Relaxed structures from a DFT study of F on O's site next to Zr on Sc's site in Sc2O3 (Ia-3); on the Sc site with 6 O at 2.08 to 2.16 Å

They can include metastable forms, forms that only their symmetry keeps from distorting, and reference structures, such as a clean host or a free molecule. Many lattices were held, and may come from another functional. Learned potentials proposed many of the starting structures, and made any amorphous part.

A supercell with the defect (1 F, 95 O, 63 Sc and 1 Zr atoms, charge -2), relaxed in r2SCAN:
160
Lattice="9.8337 0 -9.8337 -9.8337 -9.8337 0 -9.8337 0 -9.8337" pbc="T T T"
Sc -9.828 -9.828 -19.662
O -1.391 -1.271 -18.733
O -3.904 -3.498 -18.375
O -6.213 -5.936 -18.253
Sc -11.937 -9.829 -17.202
Sc -2.785 -4.917 -17.2
Sc -9.807 -7.347 -16.861
Sc -5.071 -2.553 -16.906
O -8.54 -8.899 -16.15
O -3.614 -0.915 -16.147
O -5.856 -8.443 -16.032
O -3.967 -6.327 -16.026
O -6.224 -4.088 -15.994
O -0.927 -1.39 -16.038
O -11.21 -8.534 -15.685
O -8.438 -6.208 -15.683
O -3.543 -3.637 -15.686
Sc -9.832 -9.827 -14.756
Sc -7.377 -7.7 -14.768
Sc -2.423 -7.037 -14.783
Sc -9.808 -4.92 -14.771
Sc -2.507 -2.097 -14.792
Sc -4.896 -4.924 -14.714
Sc -7.364 -2.82 -14.731
O -3.515 -8.556 -13.833
O -13.352 -8.541 -13.813
O -6.302 -6.227 -13.786
O -1.401 -3.635 -13.841
O 1.39 -1.305 -13.761
O -8.887 -8.438 -13.493
O -10.778 -6.309 -13.474
O -0.924 -6.315 -13.468
O -3.979 -1.391 -13.46
O 1.276 -3.995 -13.373
O -5.847 -3.541 -13.408
O -1.293 -0.943 -13.371
O -6.189 -8.912 -13.343
O -3.602 -5.88 -13.339
O -8.551 -4.001 -13.344
Sc -0.064 -2.514 -12.722
Sc -4.908 -7.357 -12.627
Sc -12.627 -9.818 -12.289
Sc -7.677 -9.807 -12.323
Sc -2.795 -9.827 -12.308
Sc -11.961 -4.906 -12.292
Sc -7.023 -4.949 -12.253
Sc -2.115 -4.921 -12.304
Sc -9.842 -7.372 -11.961
Sc 4.931 -2.464 -11.975
Sc 0.004 -7.382 -11.944
Sc -4.914 -2.458 -11.936
O -11.112 -8.862 -11.213
O -1.274 -8.897 -11.229
O -8.561 -5.874 -11.21
O 1.275 -5.863 -11.238
O -3.619 -3.968 -11.223
O 3.597 -0.996 -11.169
O -6.202 -0.937 -11.228
O -13.829 -8.444 -11.127
O -3.919 -8.414 -11.148
O -5.824 -6.297 -11.123
O -10.797 -3.501 -11.138
O -0.935 -3.502 -11.149
O -8.897 -1.398 -11.112
F 0.822 -1.364 -11.142
O -8.409 -8.572 -10.877
O 3.488 -3.647 -10.861
O -11.247 -6.18 -10.788
O -1.415 -6.203 -10.797
O -6.313 -3.622 -10.751
O -3.517 -1.275 -10.769
O 6.326 -1.28 -10.814
Sc -4.855 -9.777 -9.862
Sc -9.84 -4.882 -9.851
Sc -14.756 -9.83 -9.834
Sc -12.325 -7.694 -9.846
Sc -2.435 -7.717 -9.831
Sc 2.459 -7.035 -9.832
Sc -4.942 -4.929 -9.84
Sc -0.039 -4.95 -9.841
Sc -12.296 -2.796 -9.835
Sc -2.454 -2.778 -9.834
Sc -7.374 -2.094 -9.831
Sc -7.501 -7.094 -9.69
Sc 4.844 -4.844 -9.73
Sc -9.722 -9.63 -9.644
Zr 2.7 -2.269 -9.548
O -6.146 -8.466 -9.004
O 1.267 -3.636 -8.996
O -16.158 -8.567 -8.899
O -13.376 -6.19 -8.877
O -3.511 -6.186 -8.9
O -8.437 -3.581 -8.903
O -1.37 -1.256 -8.871
O 0.938 -6.295 -8.559
O -10.9 -8.38 -8.524
O -0.908 -8.423 -8.55
O -8.985 -6.152 -8.522
O -1.32 -3.977 -8.456
O -3.981 -3.503 -8.545
O -5.856 -1.395 -8.539
O 4.104 -1.192 -8.495
O 1.352 -1.061 -8.452
O -13.498 -8.908 -8.44
O -3.568 -8.864 -8.45
O -6.222 -5.838 -8.418
O -11.11 -3.95 -8.443
O -8.543 -0.922 -8.435
Sc -14.744 -7.378 -7.717
Sc -4.894 -7.353 -7.747
Sc -0.04 -2.462 -7.728
Sc -9.836 -2.449 -7.733
Sc -7.1 -9.609 -7.502
Sc 2.184 -4.797 -7.46
Sc -16.857 -9.831 -7.374
Sc -11.968 -9.824 -7.368
Sc -7.743 -4.897 -7.383
Sc -2.818 -4.905 -7.379
Sc -9.681 -7.49 -7.105
Sc -4.926 -2.459 -7.024
O -11.119 -5.847 -6.311
O -1.287 -5.845 -6.325
O -6.209 -3.966 -6.308
O -3.643 -0.942 -6.312
O -8.523 -8.988 -6.161
O -5.859 -8.41 -6.233
O -3.967 -6.3 -6.207
O -8.898 -3.516 -6.204
O 0.939 -3.51 -6.225
O -0.959 -1.405 -6.194
O -11.209 -8.568 -5.854
O -8.409 -6.228 -5.862
O -3.531 -3.626 -5.854
O -6.325 -1.285 -5.844
O 3.52 -1.33 -5.821
Sc -9.837 -4.966 -4.964
Sc 4.894 -0.038 -4.971
Sc -14.743 -9.825 -4.925
Sc -7.37 -7.753 -4.902
Sc -2.457 -7.023 -4.918
Sc -4.922 -4.925 -4.928
Sc -7.378 -2.817 -4.915
Sc -2.458 -2.116 -4.917
Sc -0.009 -0.014 -4.887
O -6.302 -6.215 -3.986
O -1.395 -3.634 -3.991
O 1.385 -1.307 -3.941
O -5.856 -3.53 -3.65
O -8.901 -8.447 -3.591
O -3.988 -1.395 -3.643
O -6.204 -8.901 -3.525
O -3.635 -5.85 -3.528
O -1.3 -0.964 -3.504
Sc -4.918 -7.38 -2.809
Sc 0.002 -2.473 -2.809
Sc -7.034 -4.956 -2.483
Sc 2.108 -0.009 -2.456
O -3.657 -3.962 -1.395
O -5.873 -6.313 -1.285
O -8.435 -8.552 -0.933
